DD-PBE0 on HSE06 geometries predicts that Li on Ga's site next to a vacancy of O in beta-Ga2O3 in C2/m (charge +2, spin 1, on the Ga site with 4 O at a mean 1.84 Å and the O site with 3 Ga at a mean 1.91 Å, about Cs symmetry, nucleus: Ga with 4 O at 1.83 to 1.89 Å, 1.89 Å from the atom with the most spin, mean of 2 alike) has a quadrupole coupling eQVzz/h of ⁶⁹Ga of 25.7 MHz and a net spin on the atom (in its Voronoi cell) of -0.006 electrons.
r²SCAN on HSE06 geometries predicts that a nearest-neighbor Mn_Ga–Al_Ga pair in wurtzite GaN in P6₃mc (charge +1, spin 3/2, about C1 symmetry, nucleus: Ga with 4 N at 1.94 to 2.00 Å, 3.2 Å from the atom with the most spin) has a quadrupole coupling eQVzz/h of ⁶⁹Ga of 15.8 MHz and a net spin on the atom (in its Voronoi cell) of 0.011 electrons.